Calculated properties

TaNi6Cd (P4/mmm) by HSE => DOS within ~0.2 eV of EF 0.485 states/eV per atom
Zr2AuGa (Pmmm, no. 47) by HSE => DOS within ~0.2 eV of EF 0.572 states/eV per atom, average band velocity magnitude at EF 5.308 10⁵ m/s, Hill shear modulus 56.15 GPa, Hill-averaged Young's modulus 146.9 GPa, Poisson's ratio (Voigt–Reuss–Hill average) 0.308, aggregate compressional wave velocity VP 4.554 km s⁻¹
AuCu3Hg4 (P4/mmm, no. 123) by SG4 => DOS within ~0.2 eV of EF 0.273 states/eV per atom
HgS (Fm-3m), on the lattice of PbS by HSE => DOS within ~0.2 eV of EF 0.484 states/eV per atom, average band velocity magnitude at EF 3.789 10⁵ m/s
In5N3P2 (R3m) by r2SCAN+SOC => DOS within ~0.2 eV of EF 0.065 states/eV per atom
gamma′-tetranickel nitride, +1.2% (001) biaxial strain by r²SCAN (remark: doubtful: the cells may be in different spin or electronic states, so their differences needn't come from the stated change) => DOS within ~0.2 eV of EF 1.388 states/eV per atom, electron spin polarization in an energy window around EF -67.74 %, maximum site-projected spin moment 0.797 μB, strain-induced change in total energy 3.855 meV atom⁻¹, average of the two in-plane principal stresses (tension taken as positive) 4.869 GPa
Ir2InGa (P4/mmm) by GGA-PBEsol => DOS within ~0.2 eV of EF 0.331 states/eV per atom, average band velocity magnitude at EF 7.253 10⁵ m/s, Hill shear modulus 79.16 GPa, Hill-averaged Young's modulus 211.9 GPa, elastic constant C11 357.1 GPa, elastic constant C12 120.6 GPa
Ti2V3Ni (R-3m, no. 166) by r²SCAN => DOS within ~0.2 eV of EF 0.882 states/eV per atom